crystal  symmetry  theory  remark  heat of formation [eV atom⁻¹]
CuIrWTi  P4mm  DFT (PBE)  doubtful: it includes the strain energy of another functional's geometry  -0.14